DFT results

At the PW6B95-D3(BJ)//ωB97X-D3(BJ) level, the reactant complex of the gas-phase reaction Hf(CH3O)3Cp + C6H5OH → Hf(OC6H5)(CH3O)3 + CpH (singlet; second reactant: a molecular model of a phenolic hydroxyl; surface modeled: an oxidised carbon mask, or a resist) (remark: not checked against measurements) shows an enthalpy at 298 K with respect to the infinitely separated reactants of -40.2 kJ mol⁻¹.

At the r2SCAN+rVV10 level, the band of the scissor of CH2 bonded to C and Si (one mode per cell) at the reacting site after the step N-H* + Si(nPr)Cl3 → N-Si(nPr)Cl2* + HCl on β-Si$_{3}$N$_{4}$(0001) functionalized with NH$_{2}$ at 6.0/nm² and NH at 6.0/nm² (simulation cell of 1.5 nm²) (remark: not checked against measurements; the product may have lower forms) shows an integrated IR absorption intensity per cell, polarised along the surface normal of 1.0 km/mol.

At the scalar-relativistic r2SCAN level, an isolated Si⁰–Ar⁰ atom pair (most stable electronic state found within the spin-unrestricted approach) shows an expectation value of the total spin-squared operator S² at r = 1.6 Å of 2.02, an expectation value of the total spin-squared operator S² at r = 1.8 Å of 2.03, an expectation value of the total spin-squared operator S² at r = 2 Å of 2.02, an expectation value of the total spin-squared operator S² at r = 2.2 Å of 2.02, an expectation value of the total spin-squared operator S² at r = 2.4 Å of 2.02 and an expectation value of the total spin-squared operator S² at r = 2.6 Å of 2.01.

According to PBE0-D3(BJ), the gas-phase reaction Cr(CO)5(NMe3) → Cr(CO)5 + NMe3 has a Cr-N bond length to the leaving ligand in the reactant of 2.273 angstrom, a total Wiberg-Mayer bond order to the leaving ligand of 0.24, a relaxed force constant (1/compliance constant) of the scissile bond of 86 N/m, a total Bader charge of the departing ligand in the reactant complex of 0.12 e and an electronic bond dissociation energy without fragment relaxation of 142 kJ mol⁻¹.

At the r2SCAN with semicore states level, a Zn atom (bonded to 4 O at 1.88 to 2.05 Å) in amorphous mixed oxide of indium, gallium and zinc in the atomic proportions 1:3:2 (pristine structure from quench run 4) (remark: such values missed their lab check; a learned potential made the glass) shows a C_Q (e²qQ/h) of ⁶⁷Zn of -20.9 MHz.

According to r2SCAN-D4//PBE0-D3(BJ), the gas-phase reaction Zn(NEtMe)2 → ZnH(NEtMe) + MeN=CHMe (remark: not checked against measurements) has a reaction enthalpy ΔH$_{r}$ at T = 298 K of 81.7 kJ mol⁻¹.

According to GGA-PBEsol, the band of the Ge-Cl stretch of Cl bonded to Ge (one mode per cell) at the reacting site after the step SiH2Cl2(g) → SiH2Cl* + Cl* (at neighbouring atoms of two dimers in one row (bare Ge and bare Ge)) on otherwise hydrogen-saturated 2×1 silicon (001) surface (simulation cell of 2.4 nm²) (remark: not checked against measurements; the product may have lower forms) has an integrated IR absorption intensity per cell, polarised along the surface normal of 11 km/mol.

According to PBE0-D3(BJ)//ωB97X-D3(BJ), the gas-phase dissociative electron attachment e⁻ + B(OMe)2 → B(OMe) + OCH3⁻ (remark: not checked against measurements) has a thermochemical threshold E$_{th}$(0 K) of 2.35 eV.

At the r2SCAN+rVV10 level, anatase TiO2 ((101) film at +1% biaxial strain, space group C2/m) (remark: not checked against measurements) shows a relative contribution of O orbitals to the VB edge of 0.97 and a normalized projection of the CBM onto Ti atoms of 0.98.

According to LAK on r2SCAN geometries, an O atom (bonded to 3 Ga; 2.52 Å from the defect) at an O vacancy (charge +2; the missing O was bonded to 3 Ga; nearest metals Ga at 2.2 Å, Ga at 2.4 Å, Ga at 2.7 Å, Ga at 3.4 Å and Ga at 3.5 Å) in amorphous form of Ga$_{2}$O$_{3}$ (remark: such values missed their lab check; a learned potential made the glass) has an electric quadrupole coupling constant C_Q of the O-17 nucleus of 4.29 MHz.

According to r2SCAN with a full core hole, an O atom (neighbours Ga at 1.95 Å (which has 3 O), Ga at 1.96 Å (5 O), In at 2.06 Å (4 O); 2.37 Å from the defect) at an O vacancy (charge 0; the missing O was bonded to 2 In, 1 Ga and 1 Zn; nearest metals Ga at 1.4 Å, In at 2.0 Å, Zn at 2.5 Å, In at 2.7 Å and Zn at 3.2 Å) in amorphous form of InGaZnO$_{4}$ (1 eV broadening applied, energy calibrant: measured ZnO peak) (remark: not checked against measurements; a learned potential made the glass) has an O K-edge XANES peak height (absolute cross section, peak 1 of 3) of 0.87 Mb, a X-ray absorption cross-section σ at the 2nd of 3 O K-edge peaks of 0.93 Mb and a photoabsorption cross-section σ at the 3rd of 3 O K-edge peaks of 0.52 Mb.

At the r²SCAN level, Zn diffusion along the Σ5(210)[001] STGB in fcc Al (remark: this method missed its lab check) shows a Q = E$_{f}$ + E$_{m}$ along [001] (E$_{f}$ = 0 if no defect must form) of 0.65 eV, a Q = E$_{f}$ + E$_{m}$ along [1-20] (E$_{f}$ = 0 if no defect must form) of 0.96 eV, an activation energy in the easiest direction minus the bulk value of -0.76 eV and a Q$_{gb}$,min − Q$_{bulk}$ + E$_{seg}$ of -0.97 eV.

At the transition-state theory on r2SCAN+rVV10 with PBEsol's prefactor level, a ruthenium adatom on tungsten (211) (remark: this method missed its lab check on barriers; the program warned about an electronic state; the slab's magnetism may be an artefact) shows an adatom hop rate per path along the easy diffusion direction at 25 °C of 2.9 s⁻¹, an adatom hop rate per path along the easy diffusion direction at 100 °C of 740 s⁻¹, an adatom hop rate per path along the easy diffusion direction at 250 °C of 400000 s⁻¹ and an adatom hop rate per path along the easy diffusion direction at 400 °C of 1.3e+07 s⁻¹.

At the PBEsol ΔSCF on r2SCAN+rVV10 geometries level, a C atom (bonded to 3 H and C) of intact adsorbed butanal on dehydrated a-SiO$_{2}$ (strained, exposed Si sites, 1.4 free OH nm⁻²) (areal coverage of 0.69 per square nanometer) (remark: not checked against measurements; one small patch, and a learned potential made the glass; the surface is metastable, as it has a lower form; at best metastable, as a reacted form is lower) shows a core-level C 1s binding-energy shift (relative to C bonded to 3 H and C in gaseous butanal) of 0.30 eV.

According to r²SCAN, orthorhombic Pca2_1 HfO$_{2}$ with Gd and Ge on 12.5% and 6.25% of the cation sites and compensating V_O on 3.12% of the O sites (fully relaxed, single Hf$_{26}$Gd$_{4}$Ge$_{2}$O$_{62}$ SQS) (remark: not checked against measurements) has a lattice constant a of 5.256 angstrom, a b-axis length of 5.096 angstrom and a lattice parameter c of 5.115 angstrom.

At the HSE level, an aluminum antisite on the arsenic site (Al$_\text{As}$) in cubic AlAs (energetically preferred configuration in each charge state) (remark: not checked against measurements) shows a lowest principal elastic dipole moment at charge -1 and E$_{F}$ = E$_{v}$ (positive sign: defect expands the lattice) of 0.3 eV, an intermediate principal value of the elastic dipole tensor (positive = expansive) for charge state -1, Fermi level at the VBM of 6.8 eV and a largest eigenvalue of the defect force-dipole tensor at charge -1, with the Fermi level at the valence band edge (positive when the defect expands the lattice) of 7.9 eV.

According to r2SCAN with semicore states, an O atom (bonded to 2 Ga and 1 Zn at 1.84 to 2.06 Å) in amorphous In-Ga-Zn oxide (In:Ga:Zn = 1:4:1) (defect-free, quenched sample 1) (remark: such values missed their lab check; a learned potential made the glass) has an electric quadrupole coupling constant C_Q of the O-17 nucleus of 6.05 MHz.

According to scalar-relativistic PBE0, an isolated Ni⁰–Zn⁰ atom pair (lowest potential curve found, separated-atom asymptote set to zero) (remark: not checked against measurements) has an interaction energy ΔE$_{int}$ at 0.25 Å of 8786.7 eV, an interaction energy ΔE$_{int}$ at 0.3 Å of 5702.8 eV, an interaction energy ΔE$_{int}$ at 0.35 Å of 3907.0 eV, an interaction energy ΔE$_{int}$ at 0.4 Å of 2628.3 eV, an interaction energy ΔE$_{int}$ at 0.45 Å of 1803.5 eV and an interaction energy ΔE$_{int}$ at 0.5 Å of 1273.4 eV.

According to optB88-vdW//rev-vdW-DF2, the reaction Cu(cyclo[CH2CH2CHCHCH2CHCHCH])(hfac)* → Cu(hfac)* + cyclo[CH2CH2CHCHCH2CHCHCH]* on Al-terminated θ-CuAl2(001) (hfac: hexafluoroacetylacetonate) (remark: this method puts whole depositions too far uphill; a pose with a barely broken bond is lower) has a ΔE$_{rxn}$ (species adsorbed separately) of -0.76 eV.

At the r2SCAN+rVV10//rev-vdW-DF2 level, CH2CCH2 adsorbed on Al/Ir-terminated IrAl(110) (remark: the same calculation in rev-vdW-DF2 missed its lab check) shows an adsorption energy E$_{ads}$ (negative = bound) of -2.01 eV and a formation energy relative to CH$_{4}$(g) and H$_{2}$(g) of 3.19 eV.

According to scalar-relativistic LDA, an isolated Lu⁰–W⁰ atom pair (lowest potential curve found, separated-atom asymptote set to zero) (remark: not checked against measurements; lacks spin-orbit coupling, which matters here) has an interaction energy ΔE$_{int}$ at 1.8 Å of 0.876 eV, an interaction energy ΔE$_{int}$ at 2 Å of -2.118 eV and an interaction energy ΔE$_{int}$ at 2.2 Å of -2.936 eV.

At the r2SCAN ΔSCF on r2SCAN+rVV10 geometries level, a C atom (in C6H15O3Si; bonded to 3 H and C; one of 3 alike) of reacted Si(OEt)4 (split into C6H15O3Si (on Mo and O) and C2H5O (on Mo)) on Mo(110) with one threefold-site O atom per two top-layer Mo atoms (2×1 periodicity) (areal coverage of 0.89 per square nanometer) (remark: not checked against measurements; other products may be lower) shows an initial-state part of the C 1s shift (relative to C bonded to 3 H and C in gaseous Si(OEt)4, after adding the adsorbate-free surface's work function) of 1.31 eV.

According to r²SCAN, the titanium-oxygen pair (Ti$_\text{Hf}$–O$_\text{i}$) in monoclinic HfO$_{2}$ (charge +2, atom: Hf with 8 O at 2.06 to 2.70 Å, 2.7 Å from the defect) has a ground-state q$_{Bader}$(Hf) of 2.67 e and a change in Hf Bader charge relative to the perfect crystal of 0.02 e.

At the GGA-PBEsol level, Pt(111) single-crystal surface shows a WF of 5.81 eV.